Compound & Case & Method & Remark & Result \\
\hline
2H-WS2 (P63/mmc) with P on 2.08% of the S sites (7.7×10²⁰ cm⁻³) & bulk layered crystal, periodic array of neutral dopants, at the undoped r2SCAN+rVV10 lattice, no spin-orbit coupling & TASK on r2SCAN+rVV10 geometries & the same calculation in HSE06 missed its lab check & m*_opt along c (rigid-band model of the undoped host at the same hole density) 0.923 m₀; conductivity effective mass perpendicular to c for the undoped host with rigid bands at the same hole concentration 0.698 m₀ \\
Mo-site-doped 2H-MoSe2 (P63/mmc) with an atomic ratio Ta/(Mo + Ta) of 2% (3.2×10²⁰ cm⁻³) & neutral dopants periodically arranged in the layered bulk, cell fixed to the undoped r2SCAN+rVV10 one, spin-orbit interaction omitted & LAK on r2SCAN+rVV10 geometries & the same calculation in HSE06 missed its lab check & m*_opt along c (rigid-band model of the undoped host at the same hole density) 1.14 m₀; conductivity effective mass perpendicular to c for the undoped host with rigid bands at the same hole concentration 0.869 m₀ \\
P42/mnm SnO2 with [Nb_Sn] = 1.1×10²¹ cm⁻³ (4.17% of Sn sites) & neutral dopants arranged periodically, fixed undoped r2SCAN cell, without spin-orbit interaction & r2SCAN & the same calculation in HSE06 missed its lab check; dopant states pin the Fermi level, so the carrier count is an estimate & c-axis optical effective mass of the undoped host at the same electron density in the rigid-band approximation 0.274 m₀; free-carrier optical mass for light polarized perpendicular to c (rigid-band host, equal electron concentration) 0.332 m₀ \\
InGaZnO4 (R3m) with Ge on 25% of the In sites (3.1×10²¹ cm⁻³) & crystal with Ga and Zn in separate layers, periodic array of neutral dopants, at the undoped r2SCAN lattice, no spin-orbit coupling & TASK on r2SCAN geometries & the same calculation in HSE06 missed its lab check & c-axis optical effective mass of the undoped host at the same electron density in the rigid-band approximation 1.07 m₀; free-carrier optical mass for light polarized perpendicular to c (rigid-band host, equal electron concentration) 0.549 m₀ \\
ZnO (P63mc) with Y on 2.78% of the Zn sites (1.2×10²¹ cm⁻³) & periodic array of neutral dopants, at the undoped r2SCAN lattice, no spin-orbit coupling & LAK on r2SCAN geometries & the same calculation in HSE06 missed its lab check & c-axis optical effective mass of the undoped host at the same electron density in the rigid-band approximation 0.458 m₀; free-carrier optical mass for light polarized perpendicular to c (rigid-band host, equal electron concentration) 0.475 m₀ \\
4H-SiC (P63mc) with As on 0.781% of the C sites (3.8×10²⁰ cm⁻³) & periodic array of neutral dopants, site beside 4 Si (hexagonal), at the undoped r2SCAN lattice, site symmetry 3m, no spin-orbit coupling & TASK on r2SCAN geometries & the same calculation in HSE06 missed its lab check; another form is close in energy, and other methods may prefer it & c-axis optical effective mass of the undoped host at the same electron density in the rigid-band approximation 0.404 m₀; free-carrier optical mass for light polarized perpendicular to c (rigid-band host, equal electron concentration) 0.384 m₀ \\
P42/mnm SnO2 with [Cl_O] = 1.1×10²¹ cm⁻³ (2.08% of O sites) & periodic impurities in the neutral charge state, lattice vectors from r2SCAN before doping, defect point group C_2v, SOC off & r2SCAN & the same calculation in HSE06 missed its lab check; another form is close in energy, and other methods may prefer it & c-axis optical effective mass of the undoped host at the same electron density in the rigid-band approximation 0.356 m₀; free-carrier optical mass for light polarized perpendicular to c (rigid-band host, equal electron concentration) 0.435 m₀ \\
Se-site-doped 2H-MoSe2 (P63/mmc) with an atomic ratio Cl/(Se + Cl) of 2.08% (6.7×10²⁰ cm⁻³) & neutral dopants periodically arranged in the layered bulk, cell fixed to the undoped r2SCAN+rVV10 one, spin-orbit interaction omitted & r2SCAN on r2SCAN+rVV10 geometries & the same calculation in HSE06 missed its lab check & c-axis optical effective mass of the undoped host at the same electron density in the rigid-band approximation 0.611 m₀; free-carrier optical mass for light polarized perpendicular to c (rigid-band host, equal electron concentration) 0.715 m₀ \\